Calculations on the gas-phase reaction Ba(OH)2 → Ba(OH) + OH with PBE0-D3(BJ) yield a d(Ba-O) to the leaving ligand in the reactant of 2.255 Å, a total Wiberg-Mayer bond order to the dissociating ligand of 0.34, a relaxed stretching force constant of the bond being broken of 178 N/m, a q_Bader(leaving ligand) in the reactant of -0.81 e and a bond snapping energy (electronic, unrelaxed fragments) of 434 kJ/mol.